DFT results

We ran HSE06 on an atomically thin sheet of AsVSe$_{4}$ and found that its calculated E$_{g}$ is 0.00 eV.
When In$_{2}$GaAlSb$_{4}$ (No. 111) is calculated with AM05 (remark: without LO-TO splitting), the maximum zone-center phonon frequency (no LO-TO splitting) is 301 cm-1.
When Ba3Ti2SnO9 (Cmmm) (-1.2% uniaxial strain along [100]) is calculated with r2SCAN+D3(BJ)-ATM (remark: doubtful), the harmonic average of the effective mass of holes over crystal directions is 1.194 mₑ.
We ran MACE-MPA-0 (machine-learned potential) on Ba2TiMnO6 (P4/mmm) (remark: not the ground state) and found that its volume is 13.0 Å³ per atom.